Computed values

formula & space group & system & functional & remark & result \\
\hline
Pt6Ir4AlCo & Amm2 & - & N12 & not the ground state & DOS within ~0.4 eV of EF 1.293 states/eV per atom; spin polarization around the Fermi energy -9.90 %; maximum local spin moment 1.550 Bohr magnetons; enthalpy of mixing ΔH_mix from the Cmmm end members Pt3Ir2Al and Pt3Ir2Co -0.503 meV per atom \\
Mg4IrNiIn2 & P-6m2, hexagonal & aluminum-for-magnesium substitution (Al_Mg) (next to 3 In, 3 Ir, 4 Mg and 1 Ni), 25% Al doping & r2SCAN+rVV10 & - & DOS within ~0.4 eV of EF 0.370 states/eV per atom \\
RuIr6Ga & P4/mmm, tetragonal & silver-for-ruthenium substitution (Ag_Ru), 1 of 4 replaced & HSE06 & - & DOS within ~0.4 eV of EF 0.575 states/eV per atom \\
SnGe11 & R3, rhombohedral & arsenic-for-germanium substitution (As_Ge) (site 2 of 7), 1 of 44 replaced & GFN1-xTB (tight binding) & - & DOS within ~0.4 eV of EF 0.186 states/eV per atom \\
Ta2NbV2N5 & P3m1, trigonal & - & r2SCAN & - & DOS within ~0.4 eV of EF 0.116 states/eV per atom \\
Rh2PtIn & I4/mmm, tetragonal & neutral indium monovacancy (V_In), cell size N_atoms = 32 & r2SCAN & - & DOS within ~0.4 eV of EF 1.091 states/eV per atom \\
Zr3NbC4 & Cmmm, orthorhombic & boron-for-carbon substitution (B_C) (next to 2 Nb and 4 Zr), 4.17% B doping & mBEEF & - & DOS within ~0.4 eV of EF 0.212 states/eV per atom \\
Nb2VMo & F-43m, cubic & neutral vanadium monovacancy (v_V), cell size N_atoms = 32 & r2SCAN & - & DOS within ~0.4 eV of EF 1.074 states/eV per atom \\
NbRh2Cu & P4/mmm, tetragonal & neutral niobium on the copper site (Nb_Cu), cell size N_atoms = 32 & r2SCAN & - & DOS within ~0.4 eV of EF 0.428 states/eV per atom \\
Ti4CoBi2 & C2/c, monoclinic & - & r2SCAN & - & DOS within ~0.4 eV of EF 0.877 states/eV per atom \\
TaNbN & P-3m1, trigonal & tungsten-for-niobium substitution (W_Nb), 1 of 8 replaced & HSEsol & - & DOS within ~0.4 eV of EF 0.333 states/eV per atom \\
Pd2Ge3 & Pnma, orthorhombic & cobalt-for-palladium substitution (Co_Pd) (6-fold site), 6.25% Co doping & r2SCAN+rVV10 & - & DOS within ~0.4 eV of EF 0.259 states/eV per atom \\
TaW3S8 & Imm2 & As substituting for S (site 4 of 4), 1 in 16 & HISS & - & DOS within ~0.4 eV of EF 0.174 states/eV per atom \\
Y2Ir4RhB4 & Fmmm & - & r2SCAN & doubtful: the average over energy may be far from the value at the Fermi level itself, and can even change the other way & DOS within ~0.4 eV of EF 0.252 states/eV per atom \\
RuCo4Ag3 & P1 & - & PBEsol & - & DOS within ~0.4 eV of EF 1.007 states/eV per atom; spin polarization around the Fermi energy -49.22 %; maximum local spin moment 1.762 Bohr magnetons \\
TaPtSi & Pnma & - & HISS+SOC & - & DOS within ~0.4 eV of EF 0.381 states/eV per atom \\
La2Cu4As3P & Amm2, orthorhombic & - & PBEsol & - & DOS within ~0.4 eV of EF 0.361 states/eV per atom; enthalpy of mixing ΔH_mix from the I4/mmm end members LaCu2P2 and LaCu2As2 -0.087 meV per atom \\
Sr2CuO2Cl2 & I4/mmm & S substituting for Cl, 1 in 10 & r2SCAN & - & DOS within ~0.4 eV of EF 0.155 states/eV per atom \\
monoclinic Sr2CoWO6 & - & neutral tungsten on the cobalt site (W_Co), cell size N_atoms = 40 & PBEsol & - & DOS within ~0.4 eV of EF 0.315 states/eV per atom; spin polarization around the Fermi energy -35.18 %; net magnetic moment of the simulation cell (spin only) 8.487 Bohr magnetons; maximum local spin moment 2.322 Bohr magnetons \\
PtNi3GeSi3 & R3 & Sb substituting for Ge, 1 in 4 & r2SCAN & doubtful: the average over energy may be far from the value at the Fermi level itself, and can even change the other way & DOS within ~0.4 eV of EF 0.299 states/eV per atom \\
Ti2Rh3Cu & P-3m1, trigonal & neutral titanium on the copper site (Ti_Cu), cell size N_atoms = 36 & PBEsol & - & DOS within ~0.4 eV of EF 0.713 states/eV per atom \\
La3Ni2N3SbP & Cmcm, orthorhombic & - & HSE06 & - & DOS within ~0.4 eV of EF 0.228 states/eV per atom; enthalpy of mixing ΔH_mix from the I4/mmm end members La3Ni2N3P2 and La3Ni2N3Sb2 15.78 meV per atom \\
Ag2Zn5Al & I4/mmm, tetragonal & neutral zinc monovacancy (V_Zn) (next to 4 Ag and 8 Zn), cell size N_atoms = 32 & HSE12s & - & DOS within ~0.4 eV of EF 0.257 states/eV per atom \\
Ag3Te2 & P2, monoclinic & indium-for-silver substitution (In_Ag) (10-fold site), 1 of 18 replaced & HSE06 & - & DOS within ~0.4 eV of EF 0.366 states/eV per atom \\